Formula	Case	Theory	Remark	Result
bond-breaking step IrH(PF₃)₄* → Ir(PF₃)₄* + hydrogen adatom on iridium (111) with a preadsorbed NH density of 5.6 nm⁻²	A = 1.61 nm²	harmonic transition-state theory on optB88-vdW//rev-vdW-DF2	the same calculation in rev-vdW-DF2 missed its lab check on clean surfaces' barriers; the layer has a lower arrangement that the search missed; the search may have missed a lower arrangement of the layer; may be too fast, as any rise to the separated fragments isn't counted	log10 of the forward rate constant in s⁻¹ (200 °C) 8.7; log10 of the forward rate constant in s⁻¹ (300 °C) 9.5; log10 of the forward rate constant in s⁻¹ (400 °C) 10.0; log10 of the reaction probability per collision from the gas (300 °C, if the layer doesn't block it) -0.3
surface reaction CH₃CH₂OH_ads → CH₃CHOH_ads + H_ads on Ru(0001) with 11.8 × 10¹⁴ cm⁻² of preadsorbed F	A = 1.02 nm²	harmonic transition-state theory on r²SCAN+rVV10//rev-vdW-DF2	the same calculation in rev-vdW-DF2 missed its lab check on clean surfaces' barriers	log10 of the forward rate constant in s⁻¹ (200 °C) -3.6; log10 of the forward rate constant in s⁻¹ (300 °C) -0.8; log10 of the forward rate constant in s⁻¹ (400 °C) 1.2
bond-breaking step HCHO* → HCO* + hydrogen adatom on rhodium (111) with a preadsorbed CH₂CHCH₂ density of 3.0 nm⁻²	A = 1.01 nm²	harmonic transition-state theory on rev-vdW-DF2	this method missed its lab check on clean surfaces' barriers	log10 of the forward rate constant in s⁻¹ (200 °C) 13.0; log10 of the forward rate constant in s⁻¹ (300 °C) 13.1; log10 of the forward rate constant in s⁻¹ (400 °C) 13.1; log10 of the backward rate constant in s⁻¹ (300 °C, per site at unit coverages) 6.8